Simulation summary

compound & case & theory & remark & result \\
\hline
(0001) surface of ruthenium with every fcc hollow occupied by one hydrogen atom & F atom (in CHF2; bonded to C; one of 2 alike) of reacted CF2 (turned into CHF2 (with H from the slab, on Ru)), coverage 0.99 per nm² & r2SCAN on r2SCAN+rVV10 geometries & other products may be lower & Q_Bader of F (ground state) -0.67 e; Q_Bader of F (final state, incl. core-hole charge) 0.03 e; Bader electrons gained by the adsorbate upon core-hole creation (overestimates the charge transfer) 0.49; max–min spread in initial-state F 1s chemical shifts among like atoms 0.24 eV \\
non-crystalline SiO2 carrying 4.1 OH per nm² of surface & F atom (in BF2; bonded to B; one of 2 alike) of reacted BF3 (split into BF2 (on O) and F (on Si)), coverage 0.69 per nm² & r2SCAN on r2SCAN+rVV10 geometries & one small patch, and a learned potential made the glass; the surface is metastable, as it has a lower form; other products may be lower & Q_Bader of F (ground state) -0.83 e; Q_Bader of F (final state, incl. core-hole charge) 0.00 e; Bader electrons gained by the adsorbate upon core-hole creation (overestimates the charge transfer) 0.15 \\